Computed values

We ran r²SCAN+rVV10 on ULa2Rb2S6 (C2/m) and found that its average Bader volume of Rb is 29.3 Å3, its average Bader volume of La is 21.6 Å3, its average Bader volume of U is 19.9 Å3 and its average Bader volume of S is 35.4 Å3.

We ran r2SCAN on Na5SnAs3 (P21/c) and found that its average Bader volume of Na is 10.7 Å3, its average Bader volume of Sn is 24.9 Å3 and its average Bader volume of As is 47.4 Å3.

When Ba$_5$Mg$_{18}$Si$_{13}$ (P$\bar{6}$2m) is calculated with r2SCAN, the average Bader volume of Ba is 27.2 Å3, the average Bader volume of Mg is 7.3 Å3 and the average Bader volume of Si is 42.4 Å3.

We ran r²SCAN+rVV10 on La$_2$Te$_3$ (R$\bar{3}$c) and found that its average Bader volume of La is 24.3 Å3 and its average Bader volume of Te is 51.8 Å3.

When UMnRbTe3 (P21/m) is calculated with r²SCAN+rVV10, the average Bader volume of Rb is 29.2 Å3, the average Bader volume of Mn is 16.0 Å3, the average Bader volume of U is 24.0 Å3 and the average Bader volume of Te is 47.8 Å3.

When CaScNi$_2$Ga (Imm2) is calculated with r2SCAN, the average Bader volume of Ca is 13.0 Å3, the average Bader volume of Sc is 12.9 Å3, the average Bader volume of Ni is 19.7 Å3 and the average Bader volume of Ga is 21.3 Å3.

We ran r²SCAN+rVV10 on CsBiCdCl$_6$ (P312) and found that its average Bader volume of Cs is 39.5 Å3, its average Bader volume of Bi is 20.4 Å3, its average Bader volume of Cd is 15.9 Å3 and its average Bader volume of Cl is 34.3 Å3.

We ran r2SCAN on Sr$_2$Rh$_3$PtGa$_4$ (P$\bar{4}$m2) and found that its average Bader volume of Sr is 17.6 Å3, its average Bader volume of Rh is 22.9 Å3, its average Bader volume of Pt is 23.8 Å3 and its average Bader volume of Ga is 15.7 Å3.

We ran r2SCAN on CuAg$_5$ (C2/m) and found that its average Bader volume of Cu is 13.3 Å3 and its average Bader volume of Ag is 17.0 Å3.

We ran r2SCAN on Rh$_4$PdPt$_4$ (I4/mmm) and found that its average Bader volume of Rh is 13.8 Å3, its average Bader volume of Pd is 13.8 Å3 and its average Bader volume of Pt is 15.8 Å3.

When Sc$_3$PdPtIn$_3$ (P$\bar{6}$) is calculated with r2SCAN, the average Bader volume of Sc is 11.4 Å3, the average Bader volume of Pd is 24.4 Å3, the average Bader volume of Pt is 26.4 Å3 and the average Bader volume of In is 25.7 Å3.

When C$_5$HN$_9$O$_4$ (P2$_1$/c) is calculated with r²SCAN+rVV10, the average Bader volume of C is 7.1 Å3, the average Bader volume of H is 2.3 Å3, the average Bader volume of O is 16.4 Å3 and the average Bader volume of N is 12.4 Å3.

When La3Pd4Sn6 (Pnma) is calculated with r2SCAN, the average Bader volume of La is 23.6 Å3, the average Bader volume of Pd is 23.0 Å3 and the average Bader volume of Sn is 24.9 Å3.

When TiH$_2$Br$_3$ (P6$_3$/mmc) is calculated with r²SCAN+U+rVV10, the average Bader volume of Ti is 9.9 Å3, the average Bader volume of H is 10.6 Å3 and the average Bader volume of Br is 37.6 Å3.

When LaAu$_2$Ga$_3$ (C2/m) is calculated with r2SCAN, the average Bader volume of La is 22.8 Å3, the average Bader volume of Au is 25.2 Å3 and the average Bader volume of Ga is 17.1 Å3.

We ran r2SCAN on Hf$_2$NiPd$_3$ (P4mm) and found that its average Bader volume of Hf is 12.9 Å3, its average Bader volume of Ni is 14.8 Å3 and its average Bader volume of Pd is 18.7 Å3.

We ran r2SCAN on Ca$_5$(PO$_4$)$_3$Cl (P6$_3$/m) and found that its average Bader volume of Ca is 12.0 Å3, its average Bader volume of P is 2.8 Å3, its average Bader volume of O is 14.8 Å3 and its average Bader volume of Cl is 26.7 Å3.

We ran r2SCAN on LiOsO3 (R-3c) and found that its average Bader volume of Li is 3.1 Å3, its average Bader volume of Os is 10.7 Å3 and its average Bader volume of O is 11.9 Å3.

We ran r²SCAN+rVV10 on Th$_2$CBr$_3$ (C2/m) and found that its average Bader volume of Th is 22.9 Å3, its average Bader volume of C is 17.9 Å3 and its average Bader volume of Br is 35.1 Å3.

We ran r²SCAN+U on SrAgCu$_2$F$_8$ (I$\bar{4}$) and found that its average Bader volume of Ag is 14.2 Å3, its average Bader volume of Sr is 15.9 Å3, its average Bader volume of Cu is 11.6 Å3 and its average Bader volume of F is 13.5 Å3.

We ran r2SCAN on SrMg$_9$Zn$_2$ (I4$_1$/amd) and found that its average Bader volume of Sr is 23.6 Å3, its average Bader volume of Mg is 14.7 Å3 and its average Bader volume of Zn is 55.9 Å3.

We ran r2SCAN on MgNi$_5$Al$_4$ (P4/mmm) and found that its average Bader volume of Mg is 5.5 Å3, its average Bader volume of Ni is 18.6 Å3 and its average Bader volume of Al is 5.8 Å3.

When C$_{10}$H$_{10}$Na$_2$O$_8$S$_2$ (P2$_1$/c) is calculated with r²SCAN+rVV10, the average Bader volume of Na is 8.7 Å3, the average Bader volume of H is 4.4 Å3, the average Bader volume of C is 10.8 Å3, the average Bader volume of O is 17.9 Å3 and the average Bader volume of S is 5.2 Å3.

When Ca$_5$In$_2$Sb$_6$ (Pbam) is calculated with r²SCAN+rVV10, the average Bader volume of Ca is 15.2 Å3, the average Bader volume of In is 25.7 Å3 and the average Bader volume of Sb is 44.2 Å3.